DFT results

Ruddlesden-Popper Sr3Zr2O7, (001) film at -2% biaxial strain, space group Cmc21, the ideal Ruddlesden-Popper cell's axes a ≤ b by PBEsol (remark: not checked against measurements) → average polar shift of Zr in the a direction 0.011 Å, avg. Zr polar shift ∥ b 0.011 Å, average c-axis polar displacement of zirconium atoms 0.000 Å, ionic contribution to the polarization based on formal charges 4.5 μC cm⁻²